HSE06 run on Rh2CuAl in I4/mmm, #139, in the Pt2CuAl lattice finished: electronic DOS in a window of about ±0.2 eV centered on the Fermi energy = 0.504 states/eV per atom, average Fermi velocity = 6.270 10⁵ m/s
rSCAN run on ordered Sn0.5Ge0.25Si0.25 in Cm, #8 finished: electronic DOS in a window of about ±0.2 eV centered on the Fermi energy = 0.367 states/eV per atom